Calculated properties

Within DFT-PBE, tin carbide [P63mc, hexagonal] (+3% axial strain in the [1-100] direction) is found to have a CBM effective mass of 0.06 m_0.
Within GLLB-SC, ScGa2AlO6 [R3] (+3.6% shear strain between [11-20] and [1-100]) is found to have a CBM effective mass of 0.41 m_0.
CuGaBr4 [C2/m, monoclinic] was studied in PBE+D3(BJ) (remark: doubtful), where its CBM effective mass equals 0.45 m_0.
Sn2ZnO3 [C2/m, monoclinic] was studied in DFT-PBEsol, where its CBM effective mass equals 0.43 m_0.
Within PW91, CSi2O6 [C222, orthorhombic] is found to have a CBM effective mass of 0.55 m_0.
indium disilicate [C2/m, monoclinic] (ε_biax = +1.5% in the (100) plane) was studied in PBE+D3(BJ), where its CBM effective mass equals 0.33 m_0.
Ba3ZrSn2O9 [Cmmm, orthorhombic] (ε_biax = -1.5% in the (001) plane) was studied in DFT-PBE, where its CBM effective mass equals 0.30 m_0.
Within DFT-r2SCAN, 14H-SiC [P3m1] (+1% biaxial strain in the (10-10) plane) is found to have a CBM effective mass of 0.46 m_0. As measured, unstrained SiC (α, P63mc) has an electron mass of 0.6 m_e (averaged effective mass).